According to N12, an Y$_{2}$ScAu$_{2}$(1 0 1) slab (P4/mbm) (slab thickness = 11.8 Å) has a theoretical VBM–CBM gap of 0.00 eV.
At the LDA level, In$_{5}$As$_{2}$Sb$_{3}$ (C2/m) shows a theoretical VBM–CBM gap of 0.00 eV. When InAs0.4Sb0.6 (alloy, F-43m) is measured, the optical gap is 0.1 eV (298 K, approximate composition of gap minimum; may be raised by Moss-Burstein shift, optical absorption).
According to HSE06, HfCo$_{2}$P$_{2}$ (P$\bar{3}$m1) has a theoretical VBM–CBM gap of 0.00 eV.
According to r2SCAN, Ga$_3$AlInSb$_5$ (Cm) has a theoretical VBM–CBM gap of 0.47 eV.
According to HSE06, B$_{4}$PAsBi$_{2}$ (R3m) has a theoretical VBM–CBM gap of 0.67 eV.
According to HISS, a Sc$_{2}$RuNi(1 1 0) slab (Fm$\bar{3}$m) (slab thickness = 6.7 Å) has a theoretical VBM–CBM gap of 0.00 eV.
At the HSE12 level, an In$_{4}$P$_{3}$As(11$\bar{2}$0) slab (R3m) (slab thickness = 6.3 Å) shows a theoretical VBM–CBM gap of 1.39 eV.
At the r2SCAN level, an IrCu$_{2}$(0001) slab (P$\bar{3}$m1) (slab thickness = 12.6 Å) shows a theoretical VBM–CBM gap of 0.00 eV.